DFT results

Formula  System  Theory  Remark  Result
PtSSe-on-PtS₂ bilayer, with the PtSSe layer ordered Se-Pt-S upward, going from AbC AbC to AbC BcA stacking by sliding  sites labeled bottom to top, uppercase for anions and lowercase for cations, strained to the same lattice parameter  r2SCAN+rVV10  not checked against measurements  a-axis lattice constant 3.565 angstrom; equibiaxial strain in the PtS₂ layer 1.06 %; biaxial strain imposed on the PtSSe (Se-Pt-S from the bottom) layer -1.16 %; absolute electrostatic potential step across an isolated PtSSe layer on this lattice 0.736 V; change in the electrostatic potential jump, upper minus lower vacuum -48.6 mV; switchable 2D polarization (half the absolute change in out-of-plane dipole moment per unit area) 0.215 pC/m
monolayer α-In₂Se₃-type Ga₂Se₂Te whose planes run Se, Ga, Te, Ga, Se from the bottom  relaxed starting from the polar arrangement, bottom metal 4-fold, top metal 6-fold coordinated  r2SCAN+rVV10  the polar form is unstable; another form is lower than the polar one  a-axis lattice constant 3.861 angstrom